Calculated properties

| Formula | Symmetry | Method | Result |
|---|---|---|---|
| GeBiTe3 | R-3 | LDA | minimum optical phonon frequency ω_min at the Γ point (imaginary modes negative) 31.65 cm^-1 |
| TaW3 intermetallic | Immm | PBEsol | density of electronic states g(E) within roughly 0.2 eV on either side of the Fermi level 0.353 states/eV per atom; mean Fermi velocity ⟨v_F⟩ 8.135 10⁵ m/s; isotropic shear modulus μ (Hill approximation) 132.8 GPa; aggregate Young's modulus Y (VRH) 346.3 GPa; Drude ħω_p (rms average over x, y and z) 6.855 eV; product of resistivity and electron mean free path, averaged over directions 10.04 10⁻¹⁶ Ω m² |